DFT (PBEsol) predicts that CdMnTe2 [P4/mmm] (remark: not the ground state) has a density of 7.013 g/cc, a nearest-neighbor distance averaged over all atoms of 2.919 angstrom, a lattice parameter along the a axis of 4.128 angstrom, a unit-cell parameter c of 5.871 angstrom and an average Mn-site bond length (6 nearest neighbors) of 2.924 angstrom. MACE-MPA-0 (machine-learned potential) predicts that orthorhombic WMoTa2Si8 [#21] has a GH of 157.5 GPa, a modulus of elasticity (Hill average) of 391.3 GPa, a Poisson's ratio (Voigt–Reuss–Hill average) of 0.243, an aggregate compressional wave velocity VP of 7.322 km/s, a transverse elastic wave velocity in the polycrystal of 4.269 km/s and a θD from elastic constants of 586.7 K. DFT-LDA gives SrCaNi5Zn5 [Cmm2] a N(E) within ~0.4 eV of EF of 0.528 states/eV per atom. LDA+U gives orthorhombic SnTiPb2O6 [#38] an orientationally averaged effective hole mass (harmonic average) of 0.552 m₀. rigid-ion Morse (force field) predicts that orthorhombic SnSrO3 [#74] (-4.5% biaxial strain in the (001) plane, other dimensions held) has a minimum optical phonon frequency ω_min at the Γ point (imaginary modes negative) of 80.77 cm^-1. rev-vdW-DF2 predicts that SnPdSe4 [P2/m] has a density of 6.652 g/cc, a nearest-neighbor distance averaged over all atoms of 2.590 angstrom, a lattice parameter along the a axis of 5.267 angstrom, a lattice constant b of 3.867 angstrom, a unit-cell parameter c of 6.631 angstrom and an angle between the a and c axes of the conventional cell of 90.52 degrees. PET-OMat-S (machine-learned potential) gives Fe2Co2PtNi7 [Pmm2] (remark: without LO-TO splitting) a top zone-centre optical mode of 273 cm^-1. DFT (PBE) gives rhombohedral AlInAsSb [#160] (remark: without LO-TO splitting) a top zone-centre optical mode of 332 cm^-1.